Computed values

Task: estimate the DFT-LDA result for CoPt6In (space group P4/mmm) (remark: not the ground state).
Answer: N(E) within ~0.2 eV of EF 1.239 states/eV per atom, spin polarization near EF -28.97 % and largest on-site spin moment 1.895 μB